First-principles data

According to r²SCAN, Sc2Ti4Al3C3 (space group C2/c) has a ρ × λ (worst axis) of 66.2 ×10⁻¹⁶ Ω m². According to r²SCAN, La2NiRh2Si3 (space group Amm2) has a per-atom electron population of the occupied Rh(4d) states of 8.3, a Rh 4d-band center vs. EF (occupied states) of -3.24 eV, a per-atom electron population of the occupied Si(3p) states of 2.9 and a Si 3p-band center vs. EF (occupied states) of -3.21 eV.